We ran DD-RSH-CAM on S-site Ge (Ge_S) in stibnite antimony(III) sulfide (4c Wyckoff site, 3 Sb neighbors, mean distance 2.75 Å) and found that its shortest Ge–S separation, defect charge +4 is 2.36 Å, its germanium displacement from the lattice site in the +4 charge state is 1.76 Å, its shortest Ge–S separation, defect charge +2 is 2.28 Å, its germanium displacement from the lattice site in the +2 charge state is 1.92 Å, its shortest Ge–S separation, defect charge 0 is 2.41 Å and its germanium displacement from the lattice site in the 0 charge state is 0.62 Å.